Simulation summary

With r2SCAN, we obtain for interstitial N in Ca47Sc2Al17 [P1] a binding energy of an extra nitrogen atom to the host lattice of 3.35 eV, a lattice volume expansion due to a single nitrogen interstitial of -2.7 Å^3 and a total magnetic moment of the cell with one extra N atom relative to the pristine cell of 0.45 Bohr magnetons.